Calculated properties

* MeCHO adsorbed on amorphous Si2N2O with 1.7 NH2, 3.4 OH and 3.4 NH per nm², coverage 0.85 per nm², reacted: C2H6NO (with NH2 from the surface, on Si): RPBE-D3//r2SCAN+rVV10 (remark: not checked against measurements; one small patch, and a learned potential made the glass; the surface is metastable, as it has a lower form; other products may be lower) reaction energy for chemisorption from the gas, with reaction at the surface (negative = exothermic) -0.97 eV
* SiHMe3 adsorbed on Ru(0001), with a quarter layer of O in hcp hollows (2×2), coverage 0.99 per nm², reacted: split into SiC3H9 (on O) and H (on Ru), 1 Si-H bond opened: r2SCAN+rVV10 (remark: not checked against measurements; other products may be lower) reaction energy for chemisorption from the gas, with reaction at the surface (negative = exothermic) -2.08 eV